DFT results

Formula & Space group & System & Functional & Result \\
\hline
Rh3Te8 & R-3 & -1.5% uniaxial strain along [1-100] & DFT (PBEsol) & density of states within about 0.4 eV of the Fermi level 0.336 states/eV per atom; energy relative to the unstrained cell 1.918 meV/atom; uniaxial stress, positive in tension -1.658 GPa \\
HfTa$_{2}$C$_{3}$ & P2$_{1}$/m & - & DFT (PBE) & density of states within about 0.4 eV of the Fermi level 0.276 states/eV per atom \\